Computed values

| compound | space group | case | method | remark | result |
|---|---|---|---|---|---|
| (001)-oriented polar orthorhombic Hf₀.₅Zr₀.₅O₂ (space group Pca2_1) between short-circuited (110)-oriented molybdenum electrodes | - | 8 cation planes thick, ordered alloy, bcc Mo strained to fit the film, abrupt single-domain model, polarization counted from cubic fluorite, polarized from bottom to top, with one O vacancy in the outermost layer at the bottom interface, one per 79 Å², neutral cell, planes counted from the interface that the polarization points away from | r2SCAN+rVV10 | not checked against measurements | polar cation–anion off-centring along the film normal in cation layer 2 0.28 Å; polar cation–anion off-centring along the film normal in cation layer 3 0.29 Å; polar cation–anion off-centring along the film normal in cation layer 4 0.29 Å; polar cation–anion off-centring along the film normal in cation layer 5 0.29 Å; polar cation–anion off-centring along the film normal in cation layer 6 0.29 Å; polar cation–anion off-centring along the film normal in cation layer 7 0.29 Å |
| gaseous SnF3 | - | name: tin trifluoride | binary-encounter-Bethe (BEB) theory on Hartree-Fock orbitals with an ωB97M-V threshold | - | maximum total electron-impact ionization cross section 5.70 Å² |
| vacuum-separated ZrO₂ (111) slab containing 8 cation planes and constructed from the non-centrosymmetric orthorhombic structure (space group Pca2_1) | - | polar axis c, in-plane lattice relaxed, with areas as cut, bare | LDA on r2SCAN+rVV10 geometries | not checked against measurements; includes the effect of the field from its faces' net charge | surface excess energy per unit area relative to the parent crystal, averaged over both sides 1.569 J/m^2; relative energy ΔE referenced to monoclinic P21/c bulk 320.2 meV per cation |
| CaGe2 | P63mc | r2SCAN structure | LAK | - | areal ballistic conductance for transport normal to the (0001) plane 0.0409 ×10¹⁵ S/m²; areal ballistic conductance for transport normal to the (10-10) plane 0.0520 ×10¹⁵ S/m²; areal ballistic conductance for transport normal to the (11-20) plane 0.0534 ×10¹⁵ S/m²; areal ballistic conductance for transport normal to the (10-11) plane 0.0521 ×10¹⁵ S/m² |
| AsH3 adsorbed on Mo(110), with half a layer of O in threefold hollows (2×1) | - | coverage 0.89 per nm², intact | vdW-DF2 | at best metastable, as a reacted form is lower in r2SCAN+rVV10 | d_min(As_ads-Mo_surf) 2.83 Å |
| reaction Ru(CH2CHCHCH2)(CO)3(g) + 11/2 O2(g) → Ru(s) + 4 CO2(g) + 3 CO(g) + 3 H2O(g) | - | - | optB88-vdW//rev-vdW-DF2 | this method missed its lab check, putting depositions too far uphill | ΔE_elec of reaction -20.77 eV; reaction Gibbs energy at 200 °C with all gaseous species at partial pressures of 1 bar -23.01 eV; reaction Gibbs energy at 300 °C with all gaseous species at partial pressures of 1 bar -23.48 eV; reaction Gibbs energy at 400 °C with all gaseous species at partial pressures of 1 bar -23.94 eV |
| the gas-phase reaction Si2Cl6 → SiCl2SiCl3 + Cl | - | - | r2SCAN-D4//PBE0-D3(BJ) | not checked against measurements | reaction enthalpy at 298 K 436.2 kJ/mol |
| Al₃Ti | I4/mmm | isolated 0.79 nm thick (101) slab, D022 structure, 9 atomic layers, both faces Al-terminated and cut 0.87 Å above the next Al layer, 300 K, current along [010] | PBEsol on rescaled r2SCAN geometries | not checked against measurements | ballistic conductance normalised to width 4.15 G₀/nm; Sharvin conductance per unit area 0.410 ×10¹⁵ S/m²; (G_bal/A)/(G_bal/A)_bulk 0.746; conductivity ratio σ/σ_bulk assuming equal, constant relaxation times 0.557 |
| HfO₂/SiO₂:N/Si(001) | - | mean line of the regular O atoms inside the amorphous HfO2 in a stack | HSE06 ΔSCF | one small model of the interface; includes this model's interface dipole | O 1s BE (vs. Si VBM, calibrated to one measured peak) 530.59 eV |
| amorphous In-Ga-Zn oxide (In:Ga:Zn = 5:1:6) | - | Zn atom (bonded to 4 O; 3.44 Å from the defect) at interstitial H (charge -1; as H on metal; nearest metals Zn at 1.7 Å, In at 2.0 Å, In at 2.6 Å, Zn at 3.0 Å and Ga at 3.1 Å) | DFT (r2SCAN) | not checked against measurements; a learned potential made the glass; usually not the lowest form at this charge; without the cell's charged background, about 0.2 eV higher per unit of positive charge; with the core hole its sign may differ | initial-state Zn 1s core-level shift (CLS) from the mean Zn binding energy in the defect-free film -0.06 eV; initial-state zinc 1s core-electron binding energy minus that of the same atom without the defect 0.19 eV |
| monoclinic HfO₂ | - | Mg_Hf center, net spin 1 μB at charge +1 and 0 μB at charge 0 | hybrid DFT (HSE06) | the same atoms are lower as another defect; such values missed their lab check | effective vibrational energy ħΩ of the charge +1 state along the +1/0 configuration coordinate 32 meV; lattice relaxation energy in charge state 0, starting from the relaxed structure of charge state +1 1.46 eV; mean number of phonons emitted (Huang–Rhys factor) on relaxing in charge state 0 from the charge +1 geometry 34; effective vibrational energy ħΩ of the charge 0 state along the +1/0 configuration coordinate 38 meV; spectral width of the emission at T = 0 K (e⁻ capture, initial q = +1) 0.61 eV |
| Nb_Ta at the 180° (11-20) DW in R3c-LiTaO₃ | - | the Y wall, charge 0, defect at (0, 0, 0) of the non-polar parent's rhombohedral cell, one defect per 81 Å² of wall | r2SCAN+rVV10 | not checked against measurements | energy barrier for the domain wall to step through the defect in the easier direction 0.142 eV; Ea for the wall step through the defect, harder direction 0.142 eV; highest overall energy barrier for domain-wall motion past the defect in the easier direction 0.173 eV; maximum cumulative energy rise as the domain wall passes the defect, harder direction 0.173 eV; activation energy for motion of an equal area of pristine domain wall 0.130 eV |